Calculated properties

SiH2I2/C54-TiSi2(111) (Si termination, CH3CH(CH3)O precoverage 4.4 nm⁻²), slab cell with a surface area of 1.36 nm² by rev-vdW-DF2 (remark: the surface itself rearranges; the layer rearranges into a lower form than its reference; an adsorbed state may be short-lived; the search may have missed a lower arrangement of the layer) -> I-Si bond length within the adsorbate 2.45 Å, Si-H bond length within the adsorbate 1.49 Å